Calculated properties

Calculations on SiH3 on Ru(0001) with RPBE//rev-vdW-DF2 (remark: the same calculation in rev-vdW-DF2 missed its lab check) yield a formation energy w.r.t. SiH4(g) + H2(g) of -1.96 eV.
With rev-vdW-DF2, we obtain for CH3CHCH on Mo(321) (remark: this method missed its lab check; some starts fell apart, so it may be short-lived) a formation energy w.r.t. CH4(g) + H2(g) of 1.35 eV.
With RPBE//rev-vdW-DF2, we obtain for CH2NC on Rh(111) (remark: the same calculation in rev-vdW-DF2 missed its lab check) a reaction energy to form it from the gases CH4, NH3 and H2 of 3.64 eV.
Calculations on interstitial oxygen in low-density amorphous InGaZnO4 (4.75 g/cm³) (at a site where it rests at charge 0 as a peroxide ion, with O bonded to Zn at 1.96 Å, Ga at 2.13 Å, and O bonded to Zn at 2.02 Å, In at 2.16 Å, Fermi level at the conduction band minimum, against ½O2) with r2SCAN (remark: a learned potential made the glass; not checked against measurements, and a related check on crystals missed; one site in one model) yield a charged-state formation energy (q = 0) of 0.74 eV and a charged-state formation energy (q = -2) of -0.89 eV.